First-principles data

Task: estimate the ωB97M-V//r2SCAN+rVV10 result for the reaction O-H* + TiCl4 → O-TiCl3* + HCl on methyl-terminated amorphous SiO2 with residual OH (2.8 Si-CH3 and 1.4 OH per nm²), a model of SiOCH (slab cell with a surface area of 1.45 nm²) (remark: r2SCAN+rVV10 missed its lab check on barriers; one patch of a glass that a learned potential made; the slab may have a lower form).
Answer: activation barrier from the adsorbed state 0.72 eV and transition-state energy referenced to the reactants at infinite separation 0.10 eV

Task: estimate the rev-vdW-DF2//r2SCAN+rVV10 result for the etch step H2O2(g) → OH (on the site's neighbour Si) + OH (on the site's own Si), with the surface's Si-Si parted (the first reaction of H2O2 near the Si-O back bond of (*O)2(*SiH)SiH; O inserted in two of its back bonds) on (2×1)-reconstructed Si(100) surface with each dimer atom capped by a single H (1.18 nm² slab model) (remark: r2SCAN+rVV10 missed its lab check on barriers; another bond may react more easily).
Answer: activation energy from the adsorbed state 0.32 eV, ΔE‡ measured from the separated reactants 0.02 eV, Ea,rev 5.71 eV and overall reaction barrier, taken as the greatest climb from any state to one after it 0.32 eV

Q: What does r2SCAN+rVV10 give for the reaction Sb(CH3)3(g) → Sb(CH3)2* + CH3* (dissociative adsorption; Sb(CH3)2 goes to the In atom and CH3 to the P atom) at the two atoms of one dimer (bare In and bare P) on clean mixed-dimer InP(001)-(2×4) surface (lateral cell area of 2.77 nm²) (remark: this method missed its lab check on barriers)?
A: The activation energy from the adsorbed state is 2.48 eV, the apparent barrier referenced to separated reactants is 1.66 eV and the Ea,rev is 2.82 eV.

Task: estimate the r2SCAN+rVV10 result for the reaction SiPh(OMe)3 → SiPh(OMe)2* + OMe* (SiPh(OMe)3 = trimethoxy(phenyl)silane) on clean W(110) (slab cell with a surface area of 1.13 nm²) (remark: this method missed its lab check on barriers; crowded by its periodic images).
Answer: activation barrier from the adsorbed state 0.61 eV and transition-state energy referenced to the reactants at infinite separation -4.10 eV

Task: estimate the HSE06-D3(BJ)//r2SCAN+rVV10 with a ωB97M-V cluster correction result for the etch step (*Ge)2GeF2 + HCl(g) → (*Ge)GeClF2 + *GeH (HCl breaking the Ge-Ge back bond; once the site has reacted with 1 HF) on Ge(100)-(2×1), with one H on each dimer atom (1.28 nm² cell) (remark: r2SCAN+rVV10 missed its lab check on barriers).
Answer: activation energy from the adsorbed state 2.20 eV, ΔE‡ measured from the separated reactants 1.92 eV and Ea,rev 2.13 eV

Task: estimate the RPBE//r2SCAN+rVV10 result for the reaction Si2Cl6(g) + H* → SiCl3* + SiHCl3(g) (exchange with a surface group; the two bonds swap partners) at a surface Ge atom next to Si on (2×1) phase of H-capped Si(001) (lateral cell size 2.36 nm²) (remark: not checked against measurements; a lower path may exist).
Answer: activation energy from the adsorbed state 2.43 eV, E(TS) − E(separated reactants) 3.01 eV, backward activation energy from the adsorbed product complex 2.91 eV and overall activation energy (maximum energy increase from any state to any later state, including desorption) 3.01 eV

Task: estimate the ωB97M-V//r2SCAN+rVV10 result for the reaction N-H* + SiH(NMe2)3 → N-SiH(NMe2)2* + HNMe2 (first ligand exchange) on β-Si3N4(0001) with 6.0 NH2 and 6.0 NH per nm² (1.50 nm² cell) (remark: r2SCAN+rVV10 missed its lab check on barriers).
Answer: activation energy from the adsorbed state 1.58 eV, apparent barrier referenced to separated reactants 0.91 eV, backward barrier from the adsorbed products 1.85 eV and overall activation energy, largest rise from any state to a later one, with desorption included 1.58 eV

Task: estimate the r2SCAN+rVV10 result for the etch step *Al + *OH + HF(g) → *Al-F + H2O(g) (HF turning OH into H2O; once the site has reacted with 1 HF) on clean α-Al2O3(0001) (A = 1.37 nm² per surface cell) (remark: not checked against measurements; a barrierless path may exist; a higher saddle may lie on the way; a lower path may exist; a surface atom is also pulled from its site; the saddle covers only a later part of the step).
Answer: activation energy from the adsorbed state 1.89 eV and energy of the TS referenced to the separated reactants 1.16 eV